DFT results

Task: estimate the RPBE result for the C interstitial at the Σ5 (210)[001] symmetric tilt GB of CsCl-structured RuAl (0.84 solutes per nm² of boundary) (remark: not checked against measurements).
Answer: E_seg at the most stable site vs. the same site type in bulk RuAl (negative if bound) -0.63 eV